Q: What does TPSS give for Ti$_{3}$VO$_{8}$ (Cmmm) (+1.2% equibiaxial strain in (001)) (remark: doubtful)?
A: The density of states within about 0.4 eV of the Fermi energy is 0.262 states/eV per atom and the spin polarization P close to the Fermi level is 90.48 %.

Q: What does AM05 give for W$_{2}$NbCrN$_{4}$ (P3m1) (+2% equibiaxial strain in (0001))?
A: The density of states within about 0.4 eV of the Fermi energy is 0.522 states/eV per atom.

Q: What does rVV10 give for VMo3Te2S6 (Pm) (+0.8% uniaxial strain along [100])?
A: The density of states within about 0.4 eV of the Fermi energy is 0.429 states/eV per atom, the strain energy is 0.585 meV atom⁻¹ and the axial stress under uniaxial loading (tensile positive) is 1.129 GPa.

Task: estimate the PBE result for Mo$_{7}$RuN$_{8}$ (P$\bar{3}$m1).
Answer: density of states within about 0.4 eV of the Fermi energy 0.485 states/eV per atom

Q: What does PBEsol give for Ta2NbPS10 (Pmm2) (at 1 GPa) (remark: doubtful: the cell's symmetry or starting geometry may have kept it from a lower structure)?
A: The density of states within about 0.4 eV of the Fermi energy is 0.419 states/eV per atom.

Q: What does WC give for Ta3S4 (P63/m) (remark: doubtful)?
A: The density of states within about 0.4 eV of the Fermi energy is 0.356 states/eV per atom.

Task: estimate the r²SCAN result for Ti12Zn2TlSn (P-6m2).
Answer: density of states within about 0.4 eV of the Fermi energy 1.059 states/eV per atom

Q: What does PBEsol give for NbMo2N3 (P-3m1)?
A: The density of states within about 0.4 eV of the Fermi energy is 0.430 states/eV per atom.

Task: estimate the MS2 result for Sc$_{2}$FeO$_{3}$S (P$\bar{6}$m2) (FM state).
Answer: density of states within about 0.4 eV of the Fermi energy 0.059 states/eV per atom, spin polarization P close to the Fermi level -10.13 % and largest on-site spin moment 3.601 μB

Task: estimate the rev-vdW-DF2 result for ZrTiNb4N6 (C2).
Answer: density of states within about 0.4 eV of the Fermi energy 0.379 states/eV per atom

Task: estimate the rSCAN result for NaLaVO$_{4}$ (I4mm) (NM calculation) (remark: doubtful).
Answer: density of states within about 0.4 eV of the Fermi energy 0.448 states/eV per atom

Q: What does LDA give for TiMn2 (P63/mmc) (-2.25% biaxial strain in the (0001) plane)?
A: The density of states within about 0.4 eV of the Fermi energy is 1.272 states/eV per atom, the strain energy is 13.51 meV atom⁻¹ and the average in-plane normal stress (+ tensile, − compressive) is -8.900 GPa.